* LuBi2ScO6 (space group R3): r2SCAN+D4 total magnetic moment per atom 0.00 μB/atom
* sodium pentazolate (space group Amm2): r²SCAN total magnetic moment per atom 0.00 μB/atom
* Ga2OF2 (space group C2/c): r2SCAN+rVV10 total magnetic moment per atom 0.00 μB/atom
* LiRaLaCl6 (space group P3): r2SCAN+rVV10 total magnetic moment per atom 0.00 μB/atom
* barium titanium borate (space group R-3m): r²SCAN total magnetic moment per atom 0.00 μB/atom
* Ga2Hf5N3 (space group R-3m): r²SCAN total magnetic moment per atom 0.00 μB/atom
* B2 CaHg: r²SCAN total magnetic moment per atom 0.00 μB/atom
* TiSnS2 (space group R-3m): r²SCAN total magnetic moment per atom 0.00 μB/atom
* NaNbSe2 (space group P6_3/mmc): HSE total magnetic moment per atom 0.00 μB/atom
* Y5Ru2Ge (space group I4/mcm): GGA-PBEsol total magnetic moment per atom 0.00 μB/atom
* Li3MgAu2In2 (space group P-4m2): r²SCAN total magnetic moment per atom 0.00 μB/atom
* GaAlSnO5 (space group C2/m): HSE total magnetic moment per atom 0.00 μB/atom
* zinc chloride (space group P4_2/nmc): rev-vdW-DF2 total magnetic moment per atom 0.00 μB/atom
* LaCoSiH (space group P4/nmm): r²SCAN total magnetic moment per atom 0.00 μB/atom
* rubidium zirconate (space group Cmc2_1): r²SCAN total magnetic moment per atom 0.00 μB/atom
* K2SO3 (space group P-3m1): r²SCAN total magnetic moment per atom 0.00 μB/atom
* MgRh6BeP3 (space group P-6m2): r²SCAN total magnetic moment per atom 0.00 μB/atom
* K2PdF6 (space group P-3m1): r2SCAN+rVV10 total magnetic moment per atom 0.00 μB/atom
* Ag2BiInTe4 (space group I-42m): r2SCAN+rVV10 total magnetic moment per atom 0.00 μB/atom
* perovskite KCoF3 (space group Pm-3m): r2SCAN+U total magnetic moment per atom 0.00 μB/atom
* MoO(SeO3)2 (space group P1): r2SCAN+rVV10 total magnetic moment per atom 0.00 μB/atom
* LuZnGa3 (space group I-4m2): r²SCAN total magnetic moment per atom 0.00 μB/atom
* Ca2Sn5Sb (space group P4/mmm): r²SCAN total magnetic moment per atom 0.00 μB/atom
* BaRh2Al9 (space group P6/mmm): r²SCAN total magnetic moment per atom 0.00 μB/atom
* potassium trifluorostannate(II) (space group R3c): r2SCAN+rVV10 total magnetic moment per atom 0.00 μB/atom
* ordered Rb0.5Na0.5BCl4 (space group R-3m): r2SCAN+rVV10 total magnetic moment per atom 0.00 μB/atom
* stannous chloride (space group Fm-3m): r2SCAN+rVV10 total magnetic moment per atom 0.00 μB/atom
* ordered CdI0.5Br1.5 (space group Pmn2_1): HSE06+D3 total magnetic moment per atom 0.00 μB/atom
* PdTeS (space group Cc): r2SCAN+rVV10 total magnetic moment per atom 0.00 μB/atom
* LiNi2Al4 (space group P4/mmm): r²SCAN total magnetic moment per atom 0.00 μB/atom
* NaAgY2S4 (space group P2/m): r²SCAN total magnetic moment per atom 0.00 μB/atom
* SrHgC4 (space group P6/mmm): r2SCAN+rVV10 total magnetic moment per atom 0.00 μB/atom